According to DFT (PBE), a Se substitutional on Sb (Se_Sb) (next to 1 Al and 3 Ga) in GaAl2Sb2As [P3m1, No. 156] (1/8 substitution) has an a of 4.292 angstrom, a cell length c of 10.43 angstrom, an average nearest-neighbor distance at the 4-coordinate dopant site of 2.630 angstrom and a relative variation of the volume per atom of -0.423 %.
According to DFT (PBEsol), Fe substituting for Mn in Ba3Mn2O8 [R-3m] (1 in 4) has an a of 5.652 angstrom, a cell length c of 21.29 angstrom, an average nearest-neighbor distance at the 4-coordinate dopant site of 1.717 angstrom and a relative variation of the volume per atom of -0.028 %.